HfZrO4 [P-1], Ti on Hf's site, an ordered alloy | HSE06 (remark: this charge state isn't settled) | Ti–O nearest-neighbour bond length for charge -2 2.14 angstrom | titanium displacement from the lattice site in the -2 charge state 0.05 angstrom